Calculated properties

r2SCAN meta-GGA predicts that Ir<sub>6</sub>La<sub>12</sub>Ru (No. 148) has a quadrupole coupling size (Ir) of 438 MHz and a highest NQR line (Ir) of 237 MHz. r²SCAN with HSE06 band edges gives vanadium at the Al position in AlBBaF<sub>2</sub>O<sub>3</sub> (No. 190) (at the allowed chemical potentials that minimize its formation energy) a formation energy with Fermi level in mid gap of 0.57 eV. r2SCAN meta-GGA gives BaGaMg<sub>2</sub>Ni (No. 123) a quadrupole coupling size (Mg) of 17.4 MHz, a highest NQR line (Mg) of 5.15 MHz, a field gradient Vzz (Ni) of 0.65 ×10²¹ V/m², a field gradient's asymmetry (Ni) of 0.00, a quadrupole coupling size (Ni) of 2.56 MHz and a highest NQR line (Ni) of 1.28 MHz. r²SCAN with HSE06 band edges predicts that Co on Al's site in AgCd2AlO4 (I-42m) (in equilibrium with the phases into which the crystal would decompose) has a formation energy with Fermi level at valence band top (charge +2) of -0.01 eV, a formation energy with Fermi level at valence band top (charge +1) of -0.29 eV and a formation energy with Fermi level at valence band top (charge 0) of 0.92 eV. r2SCAN meta-GGA gives Ga<sub>2</sub>Ni<sub>3</sub>PtSc<sub>2</sub> (No. 156) a field gradient Vzz (Pt) of -15.0 ×10²¹ V/m² and a field gradient's asymmetry (Pt) of 0.00. r²SCAN with HSE06 band edges predicts that Cl at the O position in As<sub>2</sub>CaO<sub>6</sub> (No. 162) (at the allowed chemical potentials that minimize its formation energy) has a formation energy with Fermi level at valence band top (charge +1) of -0.81 eV. r²SCAN+U gives a configurationally random alloy of BaCo<sub>x</sub>Mg<sub>1−x</sub>F<sub>4</sub> (x = 0.75) (No. 9) a mixing energy of 0.4 meV/atom, an interaction parameter of 0.014 eV per shared site, a net spin moment of 0.00 μB/atom, a density of 4.92 g/cm³ and a volume above Vegard's law of 0.0 %. r²SCAN + SOC gives Co<sub>2</sub>NbPd (No. 123) an orbital moments (spins along c, Nb) of -0.006 μB. r2SCAN meta-GGA predicts that Ti3Mo2Au (P4/mmm) has a field gradient Vzz (Au) of -28.6 ×10²¹ V/m² and a field gradient's asymmetry (Au) of 0.00. r²SCAN + SOC predicts that Co<sub>5</sub>Ga<sub>2</sub>V (No. 139) has a magnetic anisotropy constant of -0.0088 MJ/m³ and a magnetic anisotropy energy of -0.0010 meV per magnetic atom. r2SCAN meta-GGA predicts that AuMgZr (No. 194) has a field gradient Vzz (Zr) of 0.21 ×10²¹ V/m². r2SCAN meta-GGA predicts that Au-197 Mossbauer data on Au<sub>2</sub>La<sub>3</sub>Ni<sub>7</sub> (No. 166) has a quadrupole splitting (Au) of -3.10 mm/s, a field gradient Vzz (Au) of -29.2 ×10²¹ V/m² and a field gradient's asymmetry (Au) of 0.00. r²SCAN + SOC predicts that Ca3Mn4Ge4 (I-43m) has an orbital moments (spins along b, Mn) of 0.011 μB and an orbital moments (spins along a, Mn) of 0.014 μB. r²SCAN with HSE06 band edges gives Cr at the Mg position in BaMgO<sub>2</sub> (No. 63) (at the allowed chemical potentials that minimize its formation energy) a formation energy with Fermi level in mid gap of -0.40 eV. r2SCAN meta-GGA predicts that AsPd<sub>2</sub>Y<sub>5</sub> (No. 140) has an electrons outside the atoms per formula unit of 0.24. r²SCAN+rVV10 shifted to the HSE06 gap predicts that C<sub>9</sub>H<sub>6</sub>O (No. 19) has a Abbe number of 11. G0W0 and the Wannier-Mott model, for the lowest exciton, which may be dark or indirect gives BaHgS<sub>2</sub> (No. 26) (based on the r²SCAN-rVV10 crystal structure) (remark: with the binding by the Wannier–Mott model) a theoretical optical gap of 2.11 eV. r²SCAN + SOC predicts that Cu<sub>4</sub>MnZn<sub>3</sub> (No. 166) has an orbital moments (spins along c, Mn) of 0.010 μB and an orbital moments (spins along a, Mn) of 0.011 μB. r²SCAN + SOC gives Mn2Fe2NiIrGa2 (P-4m2) an orbital moments (spins along b, Mn) of 0.031 μB, an orbital moments (spins along a, Mn) of 0.033 μB and an orbital moments (spins along a, Ir) of -0.012 μB. r²SCAN with HSE06 band edges gives interstitial In in AlIn<sub>2</sub>N<sub>3</sub> (No. 36) (chemical potential limit: equilibrium with host decomposition phases) (remark: further charges may be stable) a formation energy with Fermi level at valence band top (charge +3) of 0.70 eV. r²SCAN+rVV10 predicts that I<sub>10</sub>IrLa<sub>6</sub> (No. 2) has a net magnetic moment of 0.00 μB per atom. HSE06 hybrid DFT gives interstitial Zn in orthorhombic As<sub>2</sub>BaZn<sub>2</sub> (remark: further charges may be stable) a transition level above valence band (+2/+1) of 0.52 eV and a transition level below conduction band (+2/+1) of 0.25 eV. r2SCAN meta-GGA gives the 197Au Mössbauer spectrum of Mg6Pt2Au (P-3m1) a quadrupole splitting (Au) of 0.45 mm/s, a field gradient Vzz (Au) of 4.25 ×10²¹ V/m² and a field gradient's asymmetry (Au) of 0.00. r²SCAN with HSE06 band edges gives C on Hf's site in monoclinic HfO2 (P21/c) (in the growth that favours it most) a formation energy with Fermi level in mid gap of 2.18 eV.